DFT results

With LDA, we obtain for MgRbSb (space group P4/nmm) (at 0.5 GPa) (remark: doubtful) a static dielectric constant of 11.8.
With r2SCAN+rVV10, we obtain for Al10NbW (space group P312) a formation energy of -0.21 eV per atom.
Calculations on Cu2GaInSe2Te2 (space group C2) with B3PW91 yield a computed band gap of 1.20 eV.
Calculations on PdAlO2 (space group R-3m) with LDA yield a density of states within about 0.2 eV of the Fermi level of 0.121 states/eV per atom.
Calculations on CuSe (space group C2/m) with vdW-DF3-opt2 yield a density of states within about 0.4 eV of the Fermi level of 0.411 states/eV per atom.
With LDA, we obtain for BaPb3S4 (space group Cmmm) (+1.6% uniaxial strain along [010]) a computed smallest direct gap of 0.846 eV.
Calculations on ordered Nb0.5Ta0.5Mo2 (space group Cmmm) (+1.5% shear strain between [100] and [001]) with HISS yield a computed band gap of 0.00 eV.
With LDA, we obtain for Ba2S5Sb2 (space group P2_1/c) a hole mass (harmonic mean over directions) of 0.692 m_e.
Calculations on ordered Ge0.5Si0.5O2 (space group I-4) with PBEsol yield a volume of 15.3 Å³ per atom.
With PBEsol, we obtain for AgAlTa2 (space group I4/mmm) a bulk modulus of 172 GPa.
With PBEsol, we obtain for Ba2IrNZn (space group P4/mmm) (+2% uniaxial strain along [110]) a computed band gap of 0.00 eV.
With PBEsol+DMFT, we obtain for NiTe (space group R-3m) a largest lasting moment of a d shell in the paramagnet of 0.070 μB, a largest instantaneous moment of a d shell of 1.008 μB and a mass enhancement of the quasiparticles of 1.322.